Calculated properties

With r2SCAN, we obtain for an O atom (bonded to 2 In and 2 Ga at 1.86 to 2.34 Å) in glassy InGaZnO4 (pristine structure from quench run 5) (remark: such values missed their lab check; a learned potential made the glass) a ¹⁷O quadrupolar coupling constant C_Q of 3.21 MHz and an asymmetry parameter η of the electric field gradient tensor of 0.32.
With rev-vdW-DF2, we obtain for H adatom on Mo(110) already carrying 6.8 N atoms/nm² (1.75 nm² of surface per periodic cell) a sum of net atomic Bader charges over the adsorbate of -0.41 e, a change in work function due to adsorption of 0.00 eV and a highest harmonic vibrational frequency of the adsorbate of 1234 cm⁻¹.